DFT results

C$_6$H$_6$In$_2$F$_2$O$_4$ in P-1, at 0.5 GPa
functional: r²SCAN+D3(BJ)-ATM
calculated bandgap energy: 3.5 eV

As1 O1 S1 in I4/mmm
functional: LDA
calculated bandgap energy: 0.0 eV

lead zinc sulfide PbZnS$_2$ in P3m1, at 2 GPa
functional: LDA
calculated bandgap energy: 0.6 eV

titanium tin sulfide TiSn$_3$S$_8$ in P3m1, uniaxial strain ε = +1% along [1-100]
functional: HSE06+D3(BJ)
calculated bandgap energy: 1.4 eV

LaNa2BiS4 in P-1, -3% uniaxial strain along [001]
functional: PBEsol
calculated bandgap energy: 2.4 eV

Au2HgSiSeTe3 in P1
functional: PBEsol
calculated bandgap energy: 0.2 eV

holmium potassium selenide HoKSe$_2$ in R-3m
functional: HSE06
calculated bandgap energy: 2.7 eV

intermetallic Pt$_8$Ag in I4/mmm
functional: r2SCAN
calculated bandgap energy: 0.0 eV

Ag2InGaSeTe3 in P1, P1 order with 67% unlike pairs
functional: HSE06
calculated bandgap energy: 1.1 eV

zinc nitride ZnN$_2$ in C2/m, keeping the HgN$_2$ lattice
functional: HSEsol+SOC
calculated bandgap energy: 0.6 eV

intermetallic Ba$_4$Co in Pm-3m
functional: HSE06
calculated bandgap energy: 0.0 eV

Be2 Mg3 Se2 Te3 in R3m
functional: HSEsol
calculated bandgap energy: 2.2 eV